Simulation summary

When hexagonal Au2InSr [P63/mmc, no. 194] is calculated with r²SCAN-L, the electronic density of states near the Fermi level (within about 0.2 eV) is 0.472 states/eV per atom.

We ran TASK on NbMo6 [R-3m] and found that its electronic density of states near the Fermi level (within about 0.2 eV) is 0.468 states/eV per atom.